First-principles data

PBE predicts that a (110) surface slab of Ca2SrPBi (about 9 Å thick (on the ordered crystal's own axes), with Sb for the outermost Bi) has an EA of 3.2 eV.
PBEsol predicts that a P_N center in wurtzite GaN (space group P6_3mc, no. 186) (1 in 18) has a cell length a of 3.215 Å, a unit-cell edge length c of 5.248 Å, an average bond length at the dopant site (4 nearest neighbors) of 2.207 Å and a change in average atomic volume of 3.402 %.
MS2 predicts that a Fe_Ga center in wurtzite GaAs (space group P6_3mc, no. 186) (25% Fe) (remark: doubtful: the moment doesn't fit the electron count, so bands are partly filled on this k-mesh) has a M_tot per cell of 3.376 μB and a highest spin moment of any atom of 3.015 μB.
optB88-vdW predicts that a sheet of TaSe2 (space group P63/mmc) (4 layers) has a density of states within about 0.2 eV of the Fermi energy of 0.829 states/eV per atom.
PBEsol predicts that the (100) surface of CoNiAl2 (space group Pmma) (6.1 Å film) has a density of states within about 0.2 eV of the Fermi energy of 0.598 states/eV per atom.
PBEsol gives the (1 1 0) face of cubic Ti (space group Fm-3m, no. 225) (22.9 Å film) a nearest-neighbor distance averaged over all atoms of 2.819 Å, a slab thickness between the outermost nuclei of 21.24 Å and a minimum nearest-neighbour distance of 2.731 Å.
PET-OMat-S (machine-learned potential) predicts that trigonal Pb3C2Ge (space group P3m1, no. 156) has a V/N of 23 Å³/atom.
PBE gives the (1 1 1) face of cubic PdRu3 (space group Pm-3m, no. 221) (4.4 Å film) (remark: doubtful: it includes the strain energy of another functional's geometry) a surface energy γ of 1.9 J m⁻².
PBE gives cubic CaMgRb2F6 (space group Fm-3m, no. 225) a cell length a of 8.614 Å.
EAM (force field) gives orthorhombic CoPd2Ni3 (space group Amm2, no. 38) a V/N of 12 Å³/atom.
LDA gives a 2D sheet of monoclinic SiS2 (space group P2_1/c, no. 14) (3 layers) a calculated direct band gap of 3.046 eV.
PBE gives the (1 1 0) face of cubic ZnO (space group F-43m, no. 216) (8.2 Å film) a surface energy γ of 0.9 J m⁻².
r2SCAN gives trigonal Al6P5N (space group P31m, no. 157) a calculated maximum gap around the Fermi energy of 1.900 eV and a calculated highest occupied to lowest unoccupied eigenvalue gap of 1.900 eV.
LDA gives a neutral S-on-Sb antisite in BiSbS3 (space group P-1) (30-atom cell, from the pure elements) (remark: doubtful: it includes the strain energy of another functional's geometry) a formation energy of 1.4 eV.
PBE predicts that trigonal TaSi3C4 (space group P3m1, no. 156) has a density of states within about 0.2 eV of the Fermi energy of 0.295 states/eV per atom.
PBEsol gives Pb substituting for Ga in GaAl (space group R-3m) (1 in 25) (remark: doubtful) a substitution energy of 1.0 eV.
MACE-MPA-0 (machine-learned potential) predicts that monoclinic InAlO3 (space group C2/m, no. 12) has a V/N of 12 Å³/atom.
GW (G0W0 from PBEsol) gives CsRbPdCl6 (space group F-43m) a calculated bandgap of 3.5 eV.
PET-MAD-S 1.6 (machine-learned potential) predicts that Cs2PbSnBrCl5 (space group I4mm) has a highest Γ-point phonon frequency of the simulation cell of 251.2 cm^-1.
LDA+SOC predicts that Cu2As (space group P4/nmm) has a density of states within about 0.2 eV of the Fermi energy of 0.323 states/eV per atom.
optB86b-vdW gives the (11-20) face of trigonal WSiC2 (space group P3m1, no. 156) (7.7 Å film) a density of states within about 0.2 eV of the Fermi energy of 0.354 states/eV per atom.
MACE-MPA-0 (machine-learned potential) gives YSc4N5 (space group I4/m) a V/N of 12 Å³/atom.
PBE predicts that a neutral H interstitial in Sn3GeO8 (space group Cmmm) (24-atom cell, from the pure elements) has a formation energy of 0.4 eV.
SCAN gives the (1 1 1) face of vacancy-ordered double perovskite Cs2ZrI6 (6.7 Å film) an EA of 3.6 eV.